formula & space group & system & functional & remark & result & expt. \\
\hline
gas-phase ion-pair formation e⁻ + HfF4(SMe2) → HfF4⁻ + Me2S⁺ + e⁻ & - & - & PBE0-D3(BJ)//ωB97X-D3(BJ) & not checked against measurements & thermochemical threshold energy at 0 K 8.78 eV & - \\
rock-salt MgO & - & iron incorporated on the magnesium sublattice (FeMg), charge +1, 5 unpaired electrons, no free-carrier scattering, 1e20 defects/cm³ & HSE06 (partly with r²SCAN force constants) + T-matrix and Boltzmann transport & the same calculation in r2SCAN missed its lab check on dopants that give free carriers; the defect's scattering is probably a little low; leaves out scattering by the defect's spin or reorientation & lattice thermal conductivity at 300 K (with only the defect's force-constant change) 51.7 W/(m K) & - \\
wurtzite Al0.83Sc0.17N with Y on 2.08% of the cation sites & - & stress-free, one quasi-random Al39Sc8YN48 cell & r²SCAN+rVV10 & - & effective coordination number of Al 4.0; mean bond length of Al 1.901 Å; effective coordination number of Y 4.0; mean bond length of Y 2.169 Å; effective coordination number of Sc 4.0; mean bond length of Sc 2.063 Å & - \\
low-density a-InGaZnO$_{4}$ (ρ = 5.53 g/cm³) & - & Zn atom (with a share of the trapped electrons; neighbours O at 2.00, 2.07 and 2.21 Å; nearest metal Zn at 2.49 Å; 4.1 Å from the defect) at interstitial H (charge -1; as a hydroxyl; nearest metals Ga at 2.4 Å, Zn at 2.5 Å, Zn at 2.5 Å, Zn at 2.9 Å and Ga at 3.1 Å) & HSE06 on r²SCAN geometries & such values missed their lab check; a learned potential made the glass; it may ionize in a larger cell; metals trap two of the electrons, and in HSE06 such forms are almost never as stable as charge +1; includes a lasting rearrangement of the glass & quadrupole coupling C_Q of ⁶⁷Zn 21.9 MHz; field-gradient asymmetry η 0.55 & - \\
In-Ga-O in the amorphous phase (In:Ga at. ratio 1:1) & - & O atom (bonded to 4 In at 2.16 to 2.25 Å), defect-free, quenched sample 3 & DFT (r2SCAN) & such values missed their lab check; a learned potential made the glass & quadrupole coupling C_Q of ¹⁷O 3.84 MHz; field-gradient asymmetry η 0.69 & - \\
Al in place of one N atom 4.8 Å below the N-terminated ε-TaN(10-11) surface & - & - & BEEF-vdW on rescaled rev-vdW-DF2 geometries & the same calculation in rev-vdW-DF2 missed its lab check on pure metals & substitution energy (Al taken from solid Al, N returned to gaseous NH3 minus 3/2 H2) 7.74 eV & - \\
ZB AsGa & - & germanium incorporated on the gallium sublattice (GeGa) & DD-RSH-CAM + a hydrogenic model with r²SCAN's band mass & spin-orbit coupling matters here, and is left out; this method missed its lab check & transition level above valence band (+1/0) 1.57 eV; transition level below conduction band (+1/0) 0.00 eV & AsGa (F-43m): defect level below the conduction band 0.00591 eV (for Ge, donor); AsGa (zincblende, F-43m): defect level below the conduction band 0.0061 eV (for Ge, donor, Ga site) \\
one H2 molecule on free-standing graphene with a 21.8° tilt boundary of pentagons and heptagons & - & at the transition state for passing through & r²SCAN+rVV10 & - & distance of its centre of mass from the sheet's mid-plane 0.07 Å; lateral distance of its centre of mass from the defect's centre 0.02 Å; acute angle between the molecule's axis and the sheet's normal 6 degrees; Bader charge of the molecule -0.02 e; shortest distance from the molecule's H to the sheet's C 1.64 Å; H-H bond length in the molecule 0.713 Å & - \\
adsorbed Ta(CH$_{3}$O) on Al-terminated Al$_{3}$Ta(110) & - & - & rev-vdW-DF2 & - & shortest bond from adsorbate Ta to surface Al 2.67 Å; C-H bond length within the adsorbate 1.10 Å; Ta-O bond length within the adsorbate 1.86 Å; C-O bond length within the adsorbate 1.41 Å & - \\
In-Zn-O in the amorphous phase (In:Zn at. ratio 2:1) & - & Zn atom (bonded to 4 O at 1.95 to 2.05 Å) (the higher in coupling of 2 such), defect-free, quenched sample 1 & HSE06 on r²SCAN geometries & such values missed their lab check; a learned potential made the glass & quadrupole coupling C_Q of ⁶⁷Zn 20.0 MHz & - \\
rock-salt CTi & - & sulfur incorporated on the titanium sublattice (STi) & RPBE & not checked against measurements & relaxation volume 2.7 Å³; slope of the formation energy with tensile biaxial strain in the (001) plane -61 meV/%; slope of the formation energy with tensile strain under uniaxial stress along [100] -25 meV/% & - \\
splitting of surface-bound MoO$_{2}$(NH) into surface-bound MoO$_{2}$N and one hydrogen adatom on the (001) face of beta-Mo$_{2}$N terminated by molybdenum and nitrogen & - & - & RPBE//rev-vdW-DF2 & - & activation barrier from the adsorbed reactant 1.28 eV & - \\
α-Al$_{2}$O$_{3}$ & - & diffusion of interstitial nickel, path: the lowest for long-range travel, charge 0 & DFT (r2SCAN) & not checked against measurements & migration barrier at a hydrostatic volume change of -1.5% 1.605 eV; migration barrier at a hydrostatic volume change of +1.5% 1.375 eV; migration barrier at -2% biaxial strain in the (001) plane 1.907 eV; migration barrier at +2% biaxial strain in the (001) plane 1.167 eV; migration barrier at -1% strain under uniaxial stress along [100] in the most favourable orientation 1.508 eV; migration barrier at +1% strain under uniaxial stress along [100] in the most favourable orientation 1.369 eV & - \\
amorphous SiO2 of ordinary density, built by bond switching & - & reaction Si-O + NH3 → Si-NH2 + H-O of one molecule with one Si-O bond, at one 1.63 Å bond picked for a low transition state, with the attacked Si bonded to 4 O, and the leaving O to 2 Si at an angle of 131° to the bond & transition-state theory on r²SCAN+rVV10 & not checked against measurements; the glass is a bond-switching model; may be several orders of magnitude too high; no tunnelling or back reaction & log10 of the rate constant in s⁻¹ (once the molecule is beside the bond, 25 °C) -4.2; log10 of the rate per bond in s⁻¹ (in equilibrium with the gas at 1 bar, 25 °C) -4.6 & - \\
initially bare Mo(110), after adsorbing 1.2 N per nm² & - & removal of one surface atom as Mo(g), 0.84 nm² cell & r²SCAN+rVV10 & not checked against measurements; an upper bound & removal energy (at the easiest site found, with any ligands taken from the surface) 7.42 eV & - \\
TiN(001)/a-Ta$_{2}$O$_{5}$/TiN(001) MIM structure & - & mean line of the regular O atoms 3 to 5.5 Å from the metal in the amorphous Ta2O5 in a stack & LAK ΔSCF on r²SCAN geometries & one small model of the interface; the oxide's binding energies are probably too high & core-level O 1s binding energy (from the Fermi level, calibrated to one measured line) 531.10 eV & - \\
NH$_{3}$ on the (111) surface of platinum & - & - & RPBE//rev-vdW-DF2 & the same calculation in rev-vdW-DF2 missed its lab check on binding energies & harmonic free energy of adsorption at 10 Pa (200 °C) 0.53 eV; harmonic free energy of adsorption at 10 Pa (300 °C) 0.75 eV; harmonic free energy of adsorption at 10 Pa (400 °C) 0.96 eV & - \\
reaction Al(dmap)(CH3)* → Al(CH3)* + dmap* on Al-terminated θ-CuAl2(001) & - & dmap: 1-dimethylamino-2-propoxide & optB88-vdW//rev-vdW-DF2 & the same calculation in rev-vdW-DF2 missed its lab check; the surface itself rearranges & activation barrier from the adsorbed reactant 0.89 eV & - \\
surface-hydroxylated m-ZrO$_{2}$($\bar{1}$11) (4.5 OH_br/nm²) & - & C atom (in C4H12NSi; bonded to 3 H and C; one of 2 alike) of the adsorbed product of the step O-H* + SiH2(NEt2)2 → O-SiH2(NEt2)* + HNEt2, coverage 0.75 per nm² & PBEsol ΔSCF on r²SCAN+rVV10 geometries & its lab check passed, but had no case like this; the product may have lower forms & core-level C 1s binding energy (from the vacuum level of the adsorbate-free surface, calibrated to one measured line) 289.59 eV & - \\
substitutional P on the S site in freestanding 1T-ZrS$_{2}$ monolayer & - & - & rev-vdW-DF2 & a carrier spreads over the cell; a lower bound, as the guest's own compounds aren't counted; not checked against measurements & formation energy when neutral (Zr-rich, with P from black P) 0.49 eV; formation energy when neutral (S-rich, with P from black P) 2.84 eV & - \\
wurtzite OZn & P6$_{3}$mc, no. 186 & hydrogen–hydrogen complex (H$_{\mathrm{i}}$–H$_{\mathrm{i}}$), charge 0, atom: Zn with 4 O at 1.94 to 2.02 Å, 2.0 Å from the defect & HSE06 ΔSCF on r²SCAN geometries & such values missed their lab check, which had only other elements & core-level Zn 2p binding-energy shift (relative to the perfect crystal) 0.14 eV & - \\
O vacancy with added NH near the interface of amorphous HfO$_{2}$ on amorphous InGa$_{3}$Zn$_{2}$O$_{8}$ & - & 0.7 Å into the amorphous InGa3Zn2O8 from interface 1 & HISS & one site in one model; includes a wider rearrangement of the stack; the passivant doesn't stay bonded at the defect; not checked against measurements & binding energy (positive if bound) relative to a free NH radical (charge +1 before and after) 3.64 eV & - \\
NTi & Fm$\bar{3}$m, no. 225 & Si substituting for Ti at the cation-centred (111) coherent twin boundary & DFT (r2SCAN) & not checked against measurements; the reference site may not be converged & segregation energy (on the site nearest the fault plane, negative if bound) 1.730 eV; segregation energy (on the lowest site near the fault, negative if bound) -0.206 eV; change in the fault energy per 1% of sites (estimated for a dilute random solution) 23.8 mJ/m² & - \\
In-Zn-O in the amorphous phase (In:Zn at. ratio 1:3) & - & Zn atom (bonded to 3 O and 1 H; to 5 O without the defect; 1.74 Å from the defect) at an O vacancy holding one H (charge -1; as H on metal; the missing O was bonded to 1 In and 3 Zn; nearest metals Zn at 1.5 Å, Zn at 2.0 Å, Zn at 2.1 Å, In at 2.1 Å and In at 3.5 Å) & HSE06 on r²SCAN geometries & such values missed their lab check; a learned potential made the glass; it may ionize in a larger cell; metals trap two of the electrons, and in HSE06 such forms are almost never as stable as charge +1 & quadrupole coupling C_Q of ⁶⁷Zn -16.0 MHz & - \\